Calculated properties

beta-Ga2O3 (C2/m), C on O's site next to In on Ga's site / r2SCAN (remark: the host may rearrange around C_O–In_Ga(+2); the host may rearrange around C_O(+2)) / binding energy (C_O²⁺ + In_Ga⁰ -> (C_O–In_Ga)²⁺, > 0 is attractive): -0.06 eV